With r2SCAN+U, we obtain for alpha-Fe₂O(PO₄) a shear modulus of 52 GPa and a Young's modulus of 138 GPa.